{"formula": "Mn2Pt3Ni3", "sg": "P4mm", "xc": "PBEsol", "near-Fermi-level density of states (DOS, window half-width ≈ 0.4 eV) [states/eV per atom]": 0.922, "DOS spin polarization near E_F [%]": 15.13, "largest single-site spin moment (m_max) [μ_B]": 3.416}
{"formula": "SnSiO4", "sg": "Cmmm", "case": "under +1% of biaxial strain in the (001) plane ({001} on the underlying tetragonal axes)", "xc": "PBEsol", "unit cell dimension a [Å]": 6.338, "unit cell dimension b [Å]": 6.501, "length of lattice vector c [Å]": 2.938}
{"formula": "Ti2Cl3Br3", "sg": "Pm", "xc": "PBE+D3(BJ)", "near-Fermi-level density of states (DOS, window half-width ≈ 0.4 eV) [states/eV per atom]": 0.497, "largest single-site spin moment (m_max) [μ_B]": 0.117}
{"formula": "GeSb2Se2Te2", "sg": "R3m", "xc": "rev-vdW-DF2", "unit cell dimension a [Å]": 4.155, "length of lattice vector c [Å]": 40.01, "calculated density [g cm⁻³]": 6.072, "average distance from each atom to its closest neighbor [Å]": 2.903, "mean interlayer spacing ⟨d⟩ [Å]": 13.34}
{"formula": "In2Ga2S3Se", "sg": "P3m1", "case": "neutral Ga-on-In antisite (next to 1 In and 3 Se), under +1.5% of biaxial strain in the (0001) plane, 32-atom cell, from the pure elements", "xc": "vdW-DF-cx", "remark": "doubtful: it includes the strain energy of another functional's geometry", "formation energy E_f [eV]": -0.26}
{"formula": "ScAu3", "sg": "P63/mmc", "xc": "PBE", "near-Fermi-level density of states (DOS, window half-width ≈ 0.4 eV) [states/eV per atom]": 0.522}
{"formula": "In3GaSb3P", "sg": "R3m", "xc": "PET-MAD-S 1.6 (machine-learned potential)", "average volume per atom [Å3/atom]": 30.9}
{"formula": "orthorhombic PtSi", "sg": "Pnma", "case": "(010) surface, 7.3 Å film", "xc": "LDA", "work function [eV]": 5.03, "expt.": "PtSi (Pnma): work function = 4.97 eV"}